{"formula": "B2 AuLu", "sg": "Pm-3m, No. 221", "case": "(110) face, t_film = 20.0 Å", "xc": "AM05", "workfunction [eV]": 3.09}
{"formula": "ordered NiGa0.5Al0.5", "sg": "Fm-3m, No. 225", "case": "(110) face, t_film = 8.1 Å", "xc": "WC", "computed E_g [eV]": 0.00}
{"formula": "ordered Sn0.5Ge0.5", "sg": "P21/m, No. 11", "case": "neutral Ge vacancy (V_Ge) (next to 4 Sn), 24-atom simulation cell", "xc": "PBE+D3", "density of states within about 0.4 eV of the Fermi energy [states/eV per atom]": 0.259}
{"formula": "FeS4Ti2", "sg": "C2/m, No. 12", "case": "(001) face, t_film = 5.0 Å", "xc": "DFT-LDA", "remark": "doubtful", "density of states within about 0.2 eV of the Fermi energy [states/eV per atom]": 0.701}
{"formula": "C3Nb2Ta", "sg": "I4/mmm, No. 139", "case": "(001) face, t_film = 6.7 Å", "xc": "r²SCAN", "workfunction [eV]": 3.37}
{"formula": "luzonite-type InGa3P4", "sg": "P-43m", "xc": "PET-MAD-S 1.6+D3(BJ) (machine-learned potential)", "V/N [Å3/atom]": 21.2}
{"formula": "ordered W0.5Mo0.5Si2", "sg": "P2, No. 3", "case": "Ta atom occupying a W lattice site (Ta_W) (site 2 of 3), 1 out of 6", "xc": "GGA-PBE", "unit-cell edge length a [angstrom]": 4.631, "unit cell dimension b [angstrom]": 6.605, "c-axis length [angstrom]": 8.037, "mean dopant–neighbour distance over the 10 closest atoms [angstrom]": 2.651, "ΔV_atom/V_atom [%]": 0.604}
{"formula": "BNbO4", "sg": "I41/amd, No. 141", "case": "neutral B vacancy (V_B), 36-atom simulation cell", "xc": "GGA-PBE", "remark": "doubtful: the moment doesn't fit the electron count, so bands are partly filled on this k-mesh", "net spin magnetic moment per cell [μ_B]": 2.777, "maximum atom-resolved spin moment [μ_B]": 0.427}
{"formula": "ordered LiTa0.5Nb0.5O3", "sg": "R-3, No. 148", "case": "Mo atom occupying a Ta lattice site (Mo_Ta), 1 out of 4", "xc": "vdW-DF-C09", "remark": "doubtful", "net spin magnetic moment per cell [μ_B]": 0.333, "maximum atom-resolved spin moment [μ_B]": 0.201}
{"formula": "ordered Sn0.2Si0.8C", "sg": "P3m1, No. 156", "case": "Nb atom occupying a Sn lattice site (Nb_Sn), 1 out of 4", "xc": "GGA-PBE", "unit-cell edge length a [angstrom]": 3.165, "c-axis length [angstrom]": 13.26, "mean dopant–neighbour distance over the 4 closest atoms [angstrom]": 2.055, "ΔV_atom/V_atom [%]": -0.991}
{"formula": "Mg3ZnO4", "sg": "I4/mmm", "case": "(100) surface, 10.7 Å film", "xc": "HSE06@PBE", "computed E_g [eV]": 4.01}
{"formula": "rock-salt BaO", "sg": "Fm-3m", "case": "(110) surface, 11.7 Å film", "xc": "r2SCAN+D3(BJ)", "remark": "doubtful: it includes the strain energy of another functional's geometry", "γ_surf [J/m²]": 0.94}
{"formula": "NbS4W", "sg": "Cm, No. 8", "xc": "rev-vdW-DF2", "ΔH_f [eV/atom]": -1.09}
{"formula": "AgAu4CuSn6", "sg": "R3", "xc": "r²SCAN", "density [g/cm3]": 10.37, "⟨d_NN⟩ [angstrom]": 2.745, "unit-cell edge length a [angstrom]": 7.497, "c-axis length [angstrom]": 16.49, "mean separation ⟨d⟩ between gold and its 8 closest neighbors [angstrom]": 2.844, "mean separation ⟨d⟩ between silver and its 8 closest neighbors [angstrom]": 2.845}
{"formula": "ordered GeS0.5Se0.5", "sg": "P21/m, No. 11", "case": "nanosheet, 1 layer thick", "xc": "PW91", "remark": "doubtful: it includes the strain energy of another functional's geometry", "ΔH_f [eV/atom]": -0.22}
{"formula": "ordered K2PbPBr0.5Cl0.5", "sg": "Immm, No. 71", "xc": "HSE", "remark": "doubtful: the step to a band edge, which was taken from another method's bands, may not hold here", "computed E_g [eV]": 0.00}